Simulation summary

compound, symmetry, case, functional, remark, result
niobium, No. 229, "free-standing 1.09 nm diameter [110] nanowire, longitudinal transport at 300 K, 24 atoms per period", PBEsol + non-self-consistent spin-orbit coupling on rescaled r2SCAN geometries, not checked against measurements; functionals differ widely on its moments; the k-mesh may miscount a channel, conductance in the ballistic limit (Fermi energy shifted by -0.2 eV) 9.68 G₀; conductance in the ballistic limit (Fermi energy shifted by -0.1 eV) 11.1 G₀; conductance in the ballistic limit (Fermi energy shifted by +0.1 eV) 9.78 G₀; conductance in the ballistic limit (Fermi energy shifted by +0.2 eV) 9.66 G₀
rhodium, No. 225, "free-standing 0.83 nm diameter [100] nanowire, longitudinal transport at 300 K, 15 atoms per period", RPBE on rescaled r2SCAN geometries, not checked against measurements; functionals differ widely on its moments, conductance in the ballistic limit (Fermi energy shifted by -0.2 eV) 7.31 G₀; conductance in the ballistic limit (Fermi energy shifted by -0.1 eV) 8.21 G₀; conductance in the ballistic limit (Fermi energy shifted by +0.1 eV) 6.16 G₀; conductance in the ballistic limit (Fermi energy shifted by +0.2 eV) 6.69 G₀
tungsten carbide, No. 187, "free-standing 1.19 nm diameter [10-10] nanowire, 54-atom W27C27 repeat unit, axial transport at 300 K", RPBE on rescaled r2SCAN geometries, not checked against measurements; the k-mesh may miscount a channel, conductance in the ballistic limit (Fermi energy shifted by -0.2 eV) 2.42 G₀; conductance in the ballistic limit (Fermi energy shifted by -0.1 eV) 2.70 G₀; conductance in the ballistic limit (Fermi energy shifted by +0.1 eV) 3.11 G₀; conductance in the ballistic limit (Fermi energy shifted by +0.2 eV) 3.30 G₀
silver, No. 225, "free-standing 0.47 nm diameter [111] nanowire, longitudinal transport at 300 K, 7 atoms per period", PBEsol on rescaled r2SCAN geometries, "not checked against measurements; very sensitive to the Fermi level; run without spin, though it may be magnetic", conductance in the ballistic limit (Fermi energy shifted by -0.2 eV) 2.08 G₀; conductance in the ballistic limit (Fermi energy shifted by -0.1 eV) 2.00 G₀; conductance in the ballistic limit (Fermi energy shifted by +0.1 eV) 0.977 G₀; conductance in the ballistic limit (Fermi energy shifted by +0.2 eV) 0.274 G₀
PtAl, P213, "free-standing 0.55 nm diameter [100] nanowire, 8 atoms per repeat, as Al4Pt4, 300 K, current along the wire", r2SCAN, not checked against measurements; partly reconstructed from the ideal cut, Sharvin conductance 4.97 G₀; area-specific ballistic conductance G_bal/A 1.62 ×10¹⁵ S/m²; (G_bal/A)/(G_bal/A)_bulk 8.01; (σ/τ)/(σ/τ)_bulk at equal constant τ 14.2
tantalum arsenide, No. 109, "free-standing 1.24 nm diameter [100] nanowire, 24-atom Ta12As12 repeat unit, axial transport at 300 K", PBEsol on rescaled r2SCAN geometries, "not checked against measurements; partly reconstructed from the ideal cut; its moments gain little, and may vanish with more k-points", Sharvin conductance 2.71 G₀; area-specific ballistic conductance G_bal/A 0.175 ×10¹⁵ S/m²; (G_bal/A)/(G_bal/A)_bulk 4.33; (σ/τ)/(σ/τ)_bulk at equal constant τ 0.815; relative contribution of the majority spin channel to the total ballistic conductance 55 %
IrAl, No. 221, "free-standing 1.53 nm diameter [110] nanowire, 58-atom Al29Ir29 repeat unit, axial transport at 300 K", RPBE on rescaled r2SCAN geometries, "not checked against measurements; functionals differ widely on its moments; its moments gain little, and may vanish with more k-points; the k-mesh may miscount a channel", Sharvin conductance 11.6 G₀; area-specific ballistic conductance G_bal/A 0.477 ×10¹⁵ S/m²; (G_bal/A)/(G_bal/A)_bulk 1.49; (σ/τ)/(σ/τ)_bulk at equal constant τ 0.546
TiAl, P4/mmm, "free-standing 0.85 nm diameter [100] nanowire, indices of the four-atom cell, 14 atoms per repeat, as Al7Ti7, 300 K, current along the wire", RPBE on rescaled r2SCAN geometries, not checked against measurements; another spin state competes, conductance in the ballistic limit (Fermi energy shifted by -0.2 eV) 2.98 G₀; conductance in the ballistic limit (Fermi energy shifted by -0.1 eV) 2.71 G₀; conductance in the ballistic limit (Fermi energy shifted by +0.1 eV) 2.66 G₀; conductance in the ballistic limit (Fermi energy shifted by +0.2 eV) 3.13 G₀
scandium trialuminide, No. 221, "free-standing 1.3 nm diameter [100] nanowire, 32-atom Al24Sc8 repeat unit, axial transport at 300 K", RPBE on rescaled r2SCAN geometries, not checked against measurements, conductance in the ballistic limit (Fermi energy shifted by -0.2 eV) 8.56 G₀; conductance in the ballistic limit (Fermi energy shifted by -0.1 eV) 8.05 G₀; conductance in the ballistic limit (Fermi energy shifted by +0.1 eV) 6.87 G₀; conductance in the ballistic limit (Fermi energy shifted by +0.2 eV) 6.51 G₀
Al, Fm-3m, "free-standing 0.59 nm diameter [111] nanowire, 12 atoms per repeat, 300 K, current along the wire", r2SCAN, "not checked against measurements; partly reconstructed from the ideal cut; gapped, so only thermal carriers conduct and the value is very unsure", Sharvin conductance 0.0023 G₀; area-specific ballistic conductance G_bal/A 0.0006 ×10¹⁵ S/m²; (G_bal/A)/(G_bal/A)_bulk 0.0005; (σ/τ)/(σ/τ)_bulk at equal constant τ 0.0001
trimolybdenum silicide, No. 223, "free-standing 0.42 nm diameter [111] nanowire, 8-atom Mo6Si2 repeat unit, axial transport at 300 K", RPBE on rescaled r2SCAN geometries, not checked against measurements; partly reconstructed from the ideal cut, conductance in the ballistic limit (Fermi energy shifted by -0.2 eV) 0.101 G₀; conductance in the ballistic limit (Fermi energy shifted by -0.1 eV) 0.0023 G₀; conductance in the ballistic limit (Fermi energy shifted by +0.1 eV) 0.0043 G₀; conductance in the ballistic limit (Fermi energy shifted by +0.2 eV) 0.172 G₀
TaN, P-6m2, "free-standing 0.87 nm diameter [0001] nanowire, 16 atoms per repeat, as Ta8N8, 300 K, current along the wire", PBEsol on rescaled r2SCAN geometries, not checked against measurements, Sharvin conductance 6.45 G₀; area-specific ballistic conductance G_bal/A 0.844 ×10¹⁵ S/m²; (G_bal/A)/(G_bal/A)_bulk 26.4; (σ/τ)/(σ/τ)_bulk at equal constant τ 32.8; relative contribution of the majority spin channel to the total ballistic conductance 57 %
osmium, No. 194, "free-standing 0.55 nm diameter [10-10] nanowire, longitudinal transport at 300 K, 8 atoms per period", PBEsol + non-self-consistent spin-orbit coupling on rescaled r2SCAN geometries, "not checked against measurements; functionals differ widely on its moments; its moments gain little, and may vanish with more k-points", Sharvin conductance 4.12 G₀; area-specific ballistic conductance G_bal/A 1.36 ×10¹⁵ S/m²; (G_bal/A)/(G_bal/A)_bulk 1.24; (σ/τ)/(σ/τ)_bulk at equal constant τ 0.611
ruthenium aluminide, No. 221, "free-standing 0.8 nm diameter [110] nanowire, 16-atom Al8Ru8 repeat unit, axial transport at 300 K", PBEsol on rescaled r2SCAN geometries, not checked against measurements, conductance in the ballistic limit (Fermi energy shifted by -0.2 eV) 5.48 G₀; conductance in the ballistic limit (Fermi energy shifted by -0.1 eV) 6.73 G₀; conductance in the ballistic limit (Fermi energy shifted by +0.1 eV) 7.11 G₀; conductance in the ballistic limit (Fermi energy shifted by +0.2 eV) 6.28 G₀
cobalt, No. 194, "free-standing 0.61 nm diameter [2-1-10] nanowire, longitudinal transport at 300 K, 7 atoms per period", PBEsol, not checked against measurements; a lower magnetic state may have been missed, Sharvin conductance 7.25 G₀; area-specific ballistic conductance G_bal/A 1.91 ×10¹⁵ S/m²; (G_bal/A)/(G_bal/A)_bulk 1.71; (σ/τ)/(σ/τ)_bulk at equal constant τ 1.66; relative contribution of the majority spin channel to the total ballistic conductance 41 %
nickel disilicide, No. 225, "free-standing 0.61 nm diameter [100] nanowire, 12-atom Ni4Si8 repeat unit, axial transport at 300 K", PBEsol on rescaled r2SCAN geometries, "not checked against measurements; partly reconstructed from the ideal cut; run without spin, though it may be magnetic", Sharvin conductance 2.60 G₀; area-specific ballistic conductance G_bal/A 0.694 ×10¹⁵ S/m²; (G_bal/A)/(G_bal/A)_bulk 1.26; (σ/τ)/(σ/τ)_bulk at equal constant τ 0.570